At the HISS level, a (001) slab of orthorhombic CsBeF3 [P212121] (19.4 Å film) (remark: doubtful: it includes the strain energy of another functional's geometry) shows a surface formation energy of 0.11 J m-2. At the PET-MAD-S 1.6 (machine-learned potential) level, the (100) surface of InGa3AlP5 [Imm2] (7.8 Å film) shows a surface formation energy of 0.85 J m-2. At the r2SCAN level, a (11-20) slab of hexagonal YCuP [P-6m2] (9.7 Å film) shows a surface formation energy of 1.58 J m-2. At the PBEsol level, a (001) slab of tetragonal Pd2Te [I4/mmm] (12.3 Å film) shows a surface formation energy of 1.35 J m-2. At the r2SCAN level, a (100) slab of tetragonal SrYSe2F [P4/nmm] (8.1 Å film) (remark: doubtful: it includes the strain energy of another functional's geometry) shows a surface formation energy of 0.74 J m-2. At the r2SCAN level, a (100) slab of tetragonal Be2Zn3SSe4 [I-4m2] (7.6 Å film) shows a surface formation energy of 0.42 J m-2. At the r2SCAN level, a (101) slab of tetragonal Zr5Ga3 [I4/mcm] (11.9 Å film) shows a surface formation energy of 1.74 J m-2. According to BEEF-vdW, a (100) slab of orthorhombic SrZnO2 [Pnma] (5.8 Å film) (remark: doubtful: it includes the strain energy of another functional's geometry) has a surface formation energy of 1.00 J m-2. According to HSE06, the (110) surface of TaNiAl2 [P4/mmm] (10.0 Å film) (remark: doubtful: it includes the strain energy of another functional's geometry) has a surface formation energy of 2.06 J m-2. According to PBEsol, a (010) slab of triclinic CsVSSe2 [P-1] (6.6 Å film) has a surface formation energy of 0.22 J m-2. At the HSE06 level, a (110) slab of cubic Ba2FeBiO6 [Fm-3m] (8.7 Å film) (remark: not the ground state; doubtful: it includes the strain energy of another functional's geometry) shows a surface formation energy of 0.50 J m-2. According to LDA, a (100) slab of monoclinic NaAgF2 [C2/m] (8.2 Å film) (remark: doubtful: it includes the strain energy of another functional's geometry) has a surface formation energy of 0.31 J m-2. At the vdW-DF-cx level, the (001) surface of Sc6Ru5Co [Immm] (20.0 Å film) (remark: doubtful: it includes the strain energy of another functional's geometry) shows a surface formation energy of 2.31 J m-2. According to HISS, a (010) slab of monoclinic TiWNi2Si2 [P21/m] (9.0 Å film) (remark: doubtful: it includes the strain energy of another functional's geometry) has a surface formation energy of 2.91 J m-2. According to PET-MAD-S 1.6 (machine-learned potential), a (101) slab of tetragonal Ca3Ag2Zn [P4/mmm] (6.9 Å film) has a surface formation energy of 0.87 J m-2. According to r2SCAN, a (11-20) slab of hexagonal Y2TeSe [P63/mmc] (6.1 Å film) (remark: doubtful: it includes the strain energy of another functional's geometry) has a surface formation energy of 0.89 J m-2. At the PBEsol level, a (100) slab of tetragonal Mg4RhCu [I422] (6.3 Å film) shows a surface formation energy of 1.34 J m-2. At the PET-OMat-S (machine-learned potential) level, a (010) slab of orthorhombic LaCrS3 [Pnma] (7.5 Å film) shows a surface formation energy of 0.72 J m-2. According to PET-OMat-S (machine-learned potential), a (100) slab of tetragonal MnNbO4 [I-4m2] (3.9 Å film) has a surface formation energy of 0.29 J m-2. At the PBEsol level, a (11-20) slab of trigonal Zr3VIn2C2 [P3m1] (8.1 Å film) shows a surface formation energy of 2.09 J m-2. According to AM05, a (100) slab of tetragonal AlTiTaO6 [P42nm] (6.9 Å film) (remark: doubtful: it includes the strain energy of another functional's geometry) has a surface formation energy of 1.17 J m-2. At the HSE06 level, the (10-10) surface of Y3MnAl3Ge2 [P-62m] (17.9 Å film) (remark: not the ground state; doubtful: it includes the strain energy of another functional's geometry) shows a surface formation energy of 1.25 J m-2. According to PET-OMat-S (machine-learned potential), the (110) surface of ZrRuSb [F-43m] (6.6 Å film) has a surface formation energy of 1.26 J m-2. According to LDA, a (010) slab of monoclinic Ga2AlP3 [Cc] (5.8 Å film) (remark: doubtful: it includes the strain energy of another functional's geometry) has a surface formation energy of 1.13 J m-2.